DFT results

La2RuAlO6 (R-3) was studied in DFT (r2SCAN), where its a equals 5.554 Å, its unit-cell edge length c equals 13.12 Å, its calculated density equals 7.131 g/cc, its average nearest-neighbor distance ⟨d<sub>NN</sub>⟩ equals 2.018 Å and its smallest interatomic separation equals 1.897 Å.
CaY<sub>5</sub>Se<sub>6</sub> (C2/m, No. 12) was studied in DFT-PBEsol, where its average DOS within approximately ±0.4 eV of the Fermi level equals 0.425 states/eV per atom.
Within hybrid DFT (HSE06), a neutral O vacancy (site 3 of 3) in BaSrGeO4 (P21/m) (28-atom cell, from the pure elements) is found to have a formation energy of 4.15 eV.
a Ti<sub>5</sub>In<sub>2</sub>Bi(100) slab (I4/mmm, No. 139) (slab thickness = 4.2 Å) was studied in DFT (LDA), where its work function Φ equals 4.22 eV.
Within optB86b-vdW, the (110) surface of Hf2VPt (P4/mmm) (6.9 Å film) (remark: doubtful: it includes the strain energy of another functional's geometry) is found to have a surface energy σ of 2.22 J/m².
Within hybrid DFT (HSE06), a (110)-oriented film of Zr<sub>3</sub>NbPd<sub>2</sub> (film thickness ~10 Å, {110}-oriented with respect to the parent cubic axes) is found to have a work function Φ of 3.93 eV.
Within HISS, O<sub>N</sub> (site 2 of 3) in Mg<sub>3</sub>CrN<sub>4</sub> (Pmn2<sub>1</sub>, No. 31) (1-in-16 replacement) is found to have a calculated largest eigenvalue gap in the neighborhood of the Fermi level of 2.820 eV, a calculated highest occupied to lowest unoccupied eigenvalue gap of 2.820 eV, a total spin magnetic moment of the cell of 1 μ_B and a largest atomic spin magnetic moment of 0.900 μ_B.
Ge substituting for B (site 2 of 6) in AlB6N4P3 (R3m) (5.56% Ge) was studied in DFT-PBEsol, where its average DOS within approximately ±0.4 eV of the Fermi level equals 0.081 states/eV per atom.